DFT results

When Ca on Ga's site with added H near the interface of Al2O3 on GaN(0001) (depth 3.3 Å in the GaN, Ga-polar (0001) face against Al$_{2}$O$_{3}$, interface 1) is calculated with TASK (remark: one site in one model; one charge is only metastable; involves a charge at which the stack's own anions bond to each other; the same calculation in HSE06 missed its lab check), the transition level above valence band of GaN (+2/+1) is -0.32 eV.
When an N vacancy with added 2 H near the interface of Si3N4 on the polar faces of GaN (6.0 Å into the GaN from interface 2, the N face, (000-1), of GaN against Si3N4) is calculated with r2SCAN (remark: one site in one model; a metastable level in HSE06; its depth differs with its charge; the same calculation in HSE06 missed its lab check), the transition level above valence band of GaN (+3/+2) is 1.68 eV and the transition level above valence band of GaN (+2/+1) is 0.69 eV.
We ran TASK on near-interfacial nitrogen vacancy in the SiO$_{2}$/GaN(1$\bar{1}$00) system (d$_{int}$ = 0.5 Å (in GaN, from interface #1)) (remark: one site in one model; includes a wider rearrangement of the stack; the carrier is trapped on other atoms nearby; the same calculation in HSE06 missed its lab check) and found that its transition level above valence band of GaN (+1/0) is 2.40 eV and its transition level above valence band of GaN (0/-1) is 2.09 eV.